Computed values

Calculations on W substituting for Hf in HfTa2C3 (space group P-3m1) (1 in 4) with PBE yield a density of states within about 0.4 eV of the Fermi energy of 0.304 states/eV per atom.
Calculations on a neutral Si vacancy in YAlSi (space group Cmcm) (36-atom cell) with LDA yield a density of states within about 0.4 eV of the Fermi energy of 0.337 states/eV per atom.
With r²SCAN, we obtain for TaNbN2 (space group Cm) a density of states within about 0.4 eV of the Fermi energy of 0.115 states/eV per atom.
With revPBE, we obtain for PtWTa2SiGe3 (space group Pm, #6) a density of states within about 0.4 eV of the Fermi energy of 0.607 states/eV per atom.
With PBE+D3(BJ), we obtain for a neutral H interstitial in SnSTe (space group P3m1, #156) (24-atom host supercell) a density of states within about 0.4 eV of the Fermi energy of 0.429 states/eV per atom.
Calculations on a Zn dopant on an Al site (site 2 of 3) in D023 zirconium trialuminide (Zn doping level: 16.7%) with PBEsol yield a density of states within about 0.4 eV of the Fermi energy of 0.309 states/eV per atom.
With optB88-vdW, we obtain for a Ge dopant on an Al site (site 2 of 2) in D022 vanadium trialuminide (1/27 substitution) a density of states within about 0.4 eV of the Fermi energy of 0.272 states/eV per atom.
With LDA, we obtain for Si4GeC3 (space group P-43m, #215) (remark: doubtful) a density of states within about 0.4 eV of the Fermi energy of 0.107 states/eV per atom.